DFT results

According to RPBE on r²SCAN geometries, W-site La in amorphous W2C (averaged over sites) (remark: not checked against measurements; a learned potential made the glass; some hops end in hardly any well; only 1 site gave a value; sites were chosen for an easy hop of the host's atom) has a barrier to hop into a neighbouring W vacancy of 0.24 eV.